Relaxed structures from a DFT study of Te on Ge's site at the 30° Shockley partial in Ge (Fd-3m)

They can include metastable forms and reference structures, such as a clean host or a free molecule. Learned potentials proposed many of the starting structures, and made any amorphous part.

The defect in the dipole's cell (Ge575Te, charge +2), relaxed in r2SCAN:
576
Lattice="21.4749 -19.7064 0.976 20.3655 19.7064 -0.8394 0 0 16.0607" pbc="T T T"
Ge 12.515 9.413 -0.34
Ge 28.769 10.258 -0.278
Ge 17.226 6.141 -0.164
Ge 26.49 6.964 -0.187
Ge 19.529 9.412 -0.151
Ge 26.472 9.414 -0.197
Ge 14.855 10.221 -0.22
Ge 14.889 12.691 -0.198
Ge 21.94 2.859 -0.052
Ge 17.279 3.684 -0.095
Ge 24.241 3.687 -0.079
Ge 24.186 6.14 -0.135
Ge 19.547 6.955 -0.135
Ge 21.847 10.231 -0.146
Ge 21.857 12.689 -0.117
Ge 17.229 13.499 -0.127
Ge 24.171 13.512 -0.144
Ge 24.209 15.969 -0.077
Ge 17.299 15.958 -0.049
Ge 19.633 16.804 -0.025
Ge 19.743 -0.417 0.087
Ge 15.199 0.404 0.072
Ge 22.041 0.404 0.064
Ge 12.934 -0.429 0.152
Ge 12.97 -2.899 0.286
Ge 26.882 -2.866 0.264
Ge 29.31 -6.965 0.421
Ge 31.594 -3.636 0.44
Ge 10.747 -6.3 0.46
Ge 31.653 -6.135 0.522
Ge 10.741 -3.894 0.458
Ge 8.41 -7.018 0.585
Ge 6.144 -2.895 0.701
Ge 34.016 -3.101 0.837
Ge 6.205 -0.41 0.876
Ge 3.95 0.429 0.974
Ge 41.312 -0.43 1.111
Ge 39.036 0.437 1.167
Ge 4.237 2.886 1.201
Te 34.224 -0.375 1.315
Ge 6.606 3.685 1.28
Ge 6.648 6.152 1.367
Ge 34.57 3.775 1.501
Ge 34.589 6.223 1.538
Ge 8.998 6.933 1.579
Ge 11.345 10.252 1.639
Ge 32.249 3.066 1.73
Ge 13.713 6.132 1.745
Ge 29.952 7.018 1.676
Ge 29.942 9.457 1.698
Ge 9.6 -0.653 1.792
Ge 11.435 2.808 1.752
Ge 13.755 3.667 1.831
Ge 27.663 6.16 1.809
Ge 16.041 6.953 1.826
Ge 16.033 9.416 1.804
Ge 25.314 10.228 1.82
Ge 25.315 12.677 1.844
Ge 18.457 2.861 1.937
Ge 25.412 2.867 1.93
Ge 20.769 3.679 1.943
Ge 27.703 3.706 1.866
Ge 20.713 6.135 1.883
Ge 23.025 6.955 1.873
Ge 23.004 9.408 1.858
Ge 18.362 10.228 1.854
Ge 18.383 12.689 1.886
Ge 20.707 13.513 1.901
Ge 30.037 -0.425 2.02
Ge 25.547 0.412 2.019
Ge 20.76 15.972 1.976
Ge 23.081 16.805 1.955
Ge 16.286 -0.42 2.133
Ge 23.247 -0.419 2.061
Ge 11.749 0.382 2.132
Ge 18.585 0.407 2.091
Ge 18.777 -16.798 2.191
Ge 21.102 -15.978 2.171
Ge 21.144 -13.519 2.247
Ge 21.064 -3.69 2.208
Ge 16.421 -2.875 2.224
Ge 23.377 -2.872 2.213
Ge 16.533 -12.677 2.305
Ge 23.471 -12.705 2.262
Ge 16.526 -10.226 2.332
Ge 23.481 -10.244 2.295
Ge 18.839 -9.415 2.291
Ge 25.811 -9.434 2.343
Ge 18.812 -6.961 2.278
Ge 25.793 -6.97 2.322
Ge 14.173 -6.162 2.346
Ge 21.125 -6.145 2.267
Ge 14.128 -3.708 2.291
Ge 28.07 -3.688 2.317
Ge 28.123 -6.154 2.404
Ge 9.582 -3.009 2.432
Ge 30.399 -2.842 2.41
Ge 30.489 -10.288 2.509
Ge 11.895 -9.454 2.457
Ge 11.882 -7.016 2.48
Ge 32.059 0.771 2.544
Ge 32.836 -6.968 2.574
Ge 7.255 -6.215 2.611
Ge 7.278 -3.777 2.654
Ge 35.191 -6.2 2.778
Ge 7.579 0.375 2.8
Ge 35.258 -3.728 2.897
Ge 37.619 -2.913 2.937
Ge 2.838 -0.429 2.976
Ge 0.557 0.42 3.038
Ge 37.919 -0.455 3.154
Ge 7.803 2.822 3.27
Ge 35.724 0.501 3.458
Ge 35.711 2.976 3.485
Ge 10.176 6.076 3.623
Ge 33.429 7.02 3.571
Ge 10.174 3.58 3.685
Ge 31.082 3.911 3.725
Ge 31.087 6.318 3.702
Ge 12.512 6.93 3.724
Ge 12.515 9.414 3.679
Ge 28.786 10.241 3.736
Ge 26.502 6.971 3.826
Ge 26.478 9.421 3.816
Ge 14.853 10.228 3.799
Ge 14.88 12.7 3.834
Ge 14.95 2.852 3.883
Ge 28.858 2.895 3.874
Ge 17.272 3.676 3.923
Ge 24.249 3.685 3.935
Ge 17.219 6.136 3.852
Ge 24.198 6.14 3.878
Ge 19.541 6.952 3.881
Ge 19.528 9.41 3.864
Ge 21.847 10.232 3.868
Ge 21.864 12.691 3.896
Ge 17.218 13.51 3.893
Ge 24.181 13.513 3.869
Ge 24.23 15.971 3.932
Ge 28.888 0.422 4.02
Ge 21.947 2.861 3.96
Ge 17.275 15.972 3.983
Ge 19.611 16.805 3.996
Ge 19.792 -0.414 4.088
Ge 26.623 -0.419 4.084
Ge 15.074 0.4 4.121
Ge 22.089 0.407 4.066
Ge 22.227 -16.814 4.17
Ge 17.667 -15.951 4.231
Ge 24.567 -15.985 4.193
Ge 17.593 -3.693 4.232
Ge 24.553 -3.698 4.245
Ge 19.895 -2.869 4.204
Ge 12.767 -0.455 4.231
Ge 17.681 -13.496 4.296
Ge 24.622 -13.524 4.274
Ge 19.999 -12.689 4.265
Ge 26.962 -12.717 4.34
Ge 19.997 -10.233 4.296
Ge 22.317 -9.422 4.299
Ge 15.345 -6.966 4.341
Ge 22.29 -6.965 4.285
Ge 24.612 -6.155 4.313
Ge 17.651 -6.146 4.287
Ge 12.971 -2.902 4.308
Ge 26.868 -2.866 4.288
Ge 13.069 -10.255 4.431
Ge 26.984 -10.247 4.365
Ge 15.369 -9.415 4.351
Ge 29.327 -6.957 4.439
Ge 29.324 -9.44 4.487
Ge 10.7 -6.17 4.484
Ge 31.668 -6.112 4.541
Ge 10.684 -3.708 4.49
Ge 31.674 -3.618 4.483
Ge 8.407 -7.018 4.601
Ge 6.187 -2.925 4.706
Ge 6.403 -0.459 4.821
Ge 34.059 -2.874 4.879
Ge 4.103 0.408 4.938
Ge 32.285 0.664 5.067
Ge 41.23 -0.428 5.163
Ge 38.94 0.425 5.247
Ge 4.259 2.877 5.204
Ge 34.415 -0.441 5.3
Ge 6.62 3.678 5.275
Ge 6.658 6.147 5.371
Ge 34.576 3.817 5.517
Ge 32.283 3.035 5.641
Ge 34.591 6.249 5.562
Ge 9.004 6.934 5.588
Ge 29.94 9.465 5.742
Ge 11.345 10.261 5.655
Ge 11.405 2.79 5.782
Ge 13.702 6.119 5.765
Ge 27.657 6.163 5.832
Ge 16.034 6.944 5.842
Ge 29.945 7.03 5.751
Ge 16.031 9.41 5.817
Ge 25.313 10.224 5.835
Ge 18.462 2.861 5.949
Ge 13.738 3.648 5.851
Ge 27.696 3.71 5.88
Ge 20.716 6.135 5.894
Ge 23.027 6.954 5.883
Ge 23.003 9.407 5.871
Ge 18.36 10.226 5.866
Ge 18.385 12.688 5.895
Ge 25.31 12.673 5.865
Ge 20.71 13.513 5.911
Ge 30.225 -0.38 5.963
Ge 25.406 2.868 5.954
Ge 20.772 3.68 5.955
Ge 20.767 15.972 5.982
Ge 23.091 16.807 5.959
Ge 16.324 -0.421 6.098
Ge 23.217 -0.419 6.11
Ge 18.613 0.408 6.073
Ge 25.505 0.414 6.089
Ge 18.764 -16.808 6.223
Ge 21.09 -15.979 6.194
Ge 21.062 -3.69 6.226
Ge 16.426 -2.876 6.231
Ge 23.372 -2.872 6.231
Ge 21.138 -13.52 6.267
Ge 16.537 -12.668 6.32
Ge 23.465 -12.7 6.281
Ge 16.529 -10.221 6.349
Ge 23.481 -10.239 6.311
Ge 18.841 -9.411 6.31
Ge 18.81 -6.958 6.299
Ge 25.8 -6.963 6.336
Ge 21.123 -6.145 6.286
Ge 14.134 -3.711 6.312
Ge 28.091 -3.67 6.331
Ge 11.576 0.355 6.255
Ge 11.895 -9.459 6.445
Ge 25.812 -9.428 6.36
Ge 11.887 -7.022 6.442
Ge 14.178 -6.164 6.354
Ge 28.133 -6.14 6.415
Ge 30.425 -2.814 6.408
Ge 30.492 -10.287 6.524
Ge 32.837 -6.959 6.593
Ge 7.248 -6.222 6.633
Ge 9.55 -2.999 6.581
Ge 7.256 -3.786 6.702
Ge 35.181 -6.169 6.804
Ge 35.231 -3.697 6.903
Ge 2.9 -0.425 6.928
Ge 7.395 0.413 6.922
Ge 37.59 -2.891 6.971
Ge 0.613 0.42 7.003
Ge 37.75 -0.423 7.239
Ge 9.531 -0.648 7.255
Ge 7.767 2.845 7.303
Ge 35.456 0.459 7.377
Ge 35.664 2.927 7.487
Ge 10.168 6.081 7.642
Ge 33.426 7.032 7.593
Ge 10.156 3.588 7.706
Ge 31.139 3.726 7.724
Ge 31.133 6.186 7.711
Ge 12.507 6.932 7.74
Ge 12.516 9.415 7.69
Ge 26.49 6.965 7.844
Ge 26.472 9.414 7.833
Ge 14.855 10.226 7.81
Ge 28.769 10.26 7.754
Ge 14.886 12.696 7.832
Ge 14.965 2.851 7.894
Ge 28.858 2.899 7.884
Ge 17.279 3.683 7.935
Ge 17.227 6.141 7.865
Ge 24.186 6.141 7.895
Ge 19.547 6.955 7.894
Ge 19.529 9.413 7.878
Ge 21.848 10.231 7.883
Ge 21.857 12.689 7.912
Ge 17.225 13.509 7.901
Ge 24.171 13.512 7.886
Ge 29.047 0.452 7.977
Ge 21.939 2.859 7.978
Ge 24.24 3.687 7.953
Ge 17.29 15.97 7.978
Ge 24.209 15.969 7.951
Ge 19.628 16.806 8.004
Ge 19.742 -0.416 8.117
Ge 26.747 -0.414 8.069
Ge 15.199 0.403 8.102
Ge 22.04 0.405 8.095
Ge 22.241 -16.815 8.179
Ge 17.622 -15.971 8.25
Ge 24.579 -15.988 8.197
Ge 17.584 -3.69 8.249
Ge 19.887 -2.87 8.221
Ge 12.935 -0.429 8.183
Ge 17.666 -13.513 8.314
Ge 24.628 -13.527 8.281
Ge 19.985 -12.697 8.283
Ge 26.969 -12.725 8.349
Ge 19.995 -10.238 8.312
Ge 22.316 -9.423 8.316
Ge 22.296 -6.964 8.299
Ge 24.618 -6.15 8.327
Ge 17.64 -6.145 8.305
Ge 24.56 -3.691 8.258
Ge 12.97 -2.9 8.316
Ge 26.882 -2.865 8.299
Ge 26.986 -10.253 8.378
Ge 15.362 -9.42 8.368
Ge 15.334 -6.97 8.36
Ge 13.049 -10.229 8.453
Ge 29.323 -9.439 8.5
Ge 29.324 -6.955 8.454
Ge 10.747 -6.3 8.49
Ge 10.741 -3.894 8.488
Ge 31.664 -3.606 8.496
Ge 8.41 -7.017 8.616
Ge 31.659 -6.101 8.555
Ge 6.144 -2.895 8.729
Ge 34.033 -2.837 8.898
Ge 6.205 -0.41 8.902
Ge 3.949 0.429 9
Ge 41.302 -0.429 9.136
Ge 39.021 0.422 9.196
Ge 4.237 2.886 9.23
Ge 6.606 3.686 9.31
Ge 34.247 -0.387 9.374
Ge 6.649 6.152 9.397
Ge 34.559 3.782 9.531
Ge 34.586 6.221 9.574
Ge 8.998 6.935 9.608
Ge 29.95 7.024 9.713
Ge 29.941 9.461 9.731
Ge 11.346 10.259 9.667
Ge 9.599 -0.654 9.821
Ge 11.435 2.808 9.782
Ge 32.258 3.01 9.763
Ge 13.714 6.131 9.774
Ge 27.662 6.161 9.841
Ge 16.034 9.415 9.83
Ge 13.755 3.666 9.861
Ge 27.701 3.707 9.899
Ge 20.713 6.135 9.913
Ge 16.042 6.952 9.855
Ge 23.025 6.955 9.904
Ge 23.004 9.409 9.888
Ge 18.362 10.229 9.881
Ge 25.314 10.228 9.85
Ge 18.383 12.69 9.909
Ge 25.315 12.677 9.874
Ge 20.707 13.513 9.929
Ge 18.458 2.861 9.968
Ge 25.411 2.867 9.961
Ge 20.769 3.68 9.973
Ge 20.763 15.971 10
Ge 23.083 16.805 9.983
Ge 23.244 -0.419 10.093
Ge 30.082 -0.394 10.059
Ge 18.585 0.408 10.122
Ge 25.541 0.412 10.055
Ge 18.773 -16.811 10.222
Ge 21.095 -15.98 10.2
Ge 21.063 -3.69 10.238
Ge 23.375 -2.872 10.242
Ge 16.286 -0.419 10.164
Ge 11.748 0.382 10.163
Ge 21.142 -13.522 10.277
Ge 16.528 -12.678 10.338
Ge 23.469 -12.707 10.292
Ge 23.48 -10.245 10.325
Ge 18.838 -9.415 10.322
Ge 18.812 -6.961 10.309
Ge 21.125 -6.145 10.297
Ge 14.128 -3.707 10.322
Ge 28.076 -3.687 10.348
Ge 16.421 -2.874 10.255
Ge 16.527 -10.228 10.363
Ge 25.81 -9.435 10.372
Ge 25.794 -6.971 10.351
Ge 14.173 -6.161 10.377
Ge 28.122 -6.152 10.432
Ge 30.395 -2.823 10.421
Ge 32.229 0.65 10.386
Ge 30.492 -10.285 10.538
Ge 11.893 -9.45 10.491
Ge 11.881 -7.013 10.512
Ge 9.582 -3.01 10.462
Ge 32.842 -6.962 10.595
Ge 7.255 -6.215 10.643
Ge 7.277 -3.777 10.684
Ge 35.192 -6.178 10.8
Ge 7.577 0.374 10.829
Ge 35.249 -3.711 10.872
Ge 37.614 -2.903 10.966
Ge 2.843 -0.429 11.002
Ge 0.563 0.42 11.057
Ge 37.899 -0.445 11.189
Ge 35.651 0.415 11.271
Ge 7.803 2.821 11.3
Ge 35.705 2.898 11.476
Ge 33.426 7.023 11.598
Ge 10.174 3.58 11.715
Ge 31.092 3.894 11.733
Ge 10.176 6.076 11.652
Ge 31.09 6.301 11.728
Ge 12.516 9.414 11.704
Ge 12.512 6.93 11.754
Ge 26.477 9.422 11.848
Ge 14.854 10.225 11.825
Ge 28.786 10.243 11.768
Ge 14.884 12.695 11.84
Ge 14.95 2.852 11.913
Ge 28.865 2.894 11.9
Ge 17.219 6.136 11.882
Ge 24.197 6.14 11.909
Ge 19.541 6.952 11.911
Ge 26.501 6.972 11.856
Ge 19.528 9.411 11.892
Ge 21.847 10.232 11.899
Ge 21.864 12.691 11.925
Ge 17.222 13.505 11.92
Ge 24.181 13.513 11.899
Ge 28.894 0.424 12.033
Ge 21.947 2.861 11.992
Ge 17.272 3.676 11.953
Ge 24.248 3.685 11.966
Ge 17.286 15.965 11.989
Ge 24.23 15.971 11.962
Ge 19.62 16.803 12.023
Ge 19.791 -0.414 12.12
Ge 26.631 -0.416 12.112
Ge 22.088 0.408 12.097
Ge 22.229 -16.815 12.196
Ge 24.568 -15.986 12.222
Ge 19.895 -2.869 12.235
Ge 15.074 0.4 12.151
Ge 17.642 -15.97 12.251
Ge 17.676 -13.513 12.322
Ge 24.622 -13.525 12.303
Ge 19.992 -12.696 12.294
Ge 19.994 -10.238 12.326
Ge 22.314 -9.425 12.329
Ge 22.289 -6.967 12.314
Ge 24.611 -6.156 12.342
Ge 17.651 -6.146 12.317
Ge 17.593 -3.693 12.262
Ge 24.551 -3.699 12.273
Ge 12.971 -2.902 12.338
Ge 26.864 -2.864 12.31
Ge 12.766 -0.455 12.261
Ge 26.962 -12.717 12.369
Ge 26.984 -10.248 12.394
Ge 15.368 -9.415 12.38
Ge 15.345 -6.966 12.372
Ge 13.068 -10.254 12.464
Ge 29.324 -9.44 12.515
Ge 29.327 -6.958 12.465
Ge 10.699 -6.169 12.516
Ge 10.683 -3.707 12.521
Ge 31.673 -3.618 12.489
Ge 8.406 -7.017 12.633
Ge 31.667 -6.11 12.559
Ge 6.187 -2.925 12.737
Ge 34.068 -2.884 12.869
Ge 6.403 -0.459 12.852
Ge 4.102 0.408 12.968
Ge 32.295 0.647 12.955
Ge 34.423 -0.447 13.215
Ge 41.257 -0.433 13.189
Ge 38.978 0.424 13.236
Ge 4.259 2.877 13.234
Ge 6.62 3.677 13.305
Ge 6.658 6.147 13.401
Ge 34.579 3.796 13.494
Ge 32.291 2.996 13.636
Ge 34.594 6.232 13.578
Ge 9.004 6.932 13.618
Ge 11.346 10.255 13.683
Ge 11.404 2.79 13.812
Ge 13.702 6.119 13.795
Ge 29.948 7.024 13.773
Ge 16.031 9.409 13.845
Ge 29.942 9.461 13.772
Ge 13.738 3.648 13.881
Ge 27.698 3.709 13.902
Ge 20.715 6.136 13.925
Ge 27.658 6.162 13.861
Ge 16.034 6.944 13.872
Ge 23.026 6.954 13.914
Ge 23.002 9.407 13.902
Ge 18.361 10.223 13.897
Ge 25.312 10.225 13.866
Ge 18.387 12.684 13.922
Ge 25.309 12.673 13.896
Ge 20.712 13.511 13.942
Ge 30.257 -0.368 13.956
Ge 18.462 2.862 13.98
Ge 25.408 2.868 13.983
Ge 20.772 3.68 13.986
Ge 20.77 15.97 14.01
Ge 23.093 16.807 13.991
Ge 16.323 -0.421 14.129
Ge 23.219 -0.42 14.141
Ge 18.613 0.408 14.104
Ge 25.508 0.413 14.114
Ge 18.769 -16.809 14.237
Ge 21.094 -15.979 14.221
Ge 21.139 -13.52 14.294
Ge 16.536 -12.673 14.342
Ge 23.465 -12.7 14.311
Ge 23.48 -10.24 14.34
Ge 18.84 -9.413 14.338
Ge 18.81 -6.96 14.329
Ge 21.123 -6.146 14.316
Ge 14.134 -3.711 14.342
Ge 21.062 -3.691 14.257
Ge 16.426 -2.876 14.261
Ge 23.372 -2.873 14.261
Ge 11.575 0.356 14.285
Ge 16.528 -10.224 14.377
Ge 25.812 -9.429 14.389
Ge 25.799 -6.964 14.365
Ge 14.178 -6.164 14.384
Ge 28.131 -6.142 14.439
Ge 28.082 -3.672 14.352
Ge 30.412 -2.808 14.399
Ge 11.896 -9.459 14.476
Ge 11.886 -7.022 14.474
Ge 30.492 -10.289 14.551
Ge 32.833 -6.965 14.61
Ge 9.549 -2.998 14.612
Ge 7.248 -6.221 14.664
Ge 7.255 -3.785 14.734
Ge 35.187 -6.2 14.823
Ge 35.261 -3.725 14.861
Ge 37.618 -2.916 14.992
Ge 2.906 -0.426 14.963
Ge 0.621 0.42 15.035
Ge 7.393 0.412 14.954
Ge 35.611 0.51 15.15
Ge 37.844 -0.456 15.247
Ge 9.53 -0.647 15.286
Ge 7.766 2.845 15.334
Ge 35.675 2.967 15.491
Ge 33.43 7.02 15.61
Ge 10.155 3.587 15.737
Ge 31.142 3.711 15.716
Ge 10.167 6.08 15.672
Ge 31.137 6.175 15.732
Ge 12.506 6.931 15.771
Ge 14.964 2.851 15.925
Ge 28.858 2.898 15.91
Ge 29.06 0.451 15.973
Ge 26.755 -0.414 16.092
Ge 22.242 -16.815 16.207
Ge 24.58 -15.988 16.228
Ge 17.643 -15.964 16.268
Ge 17.67 -13.505 16.339
Ge 24.628 -13.528 16.311
Ge 19.991 -12.695 16.311
Ge 19.996 -10.237 16.341
Ge 22.317 -9.422 16.345
Ge 22.296 -6.963 16.329
Ge 17.64 -6.146 16.335
Ge 17.584 -3.691 16.279
Ge 24.56 -3.691 16.287
Ge 19.887 -2.871 16.251
Ge 26.968 -12.727 16.379
Ge 26.982 -10.256 16.407
Ge 15.362 -9.422 16.396
Ge 15.333 -6.972 16.39
Ge 24.619 -6.15 16.356
Ge 13.052 -10.238 16.481
Ge 29.321 -9.448 16.53
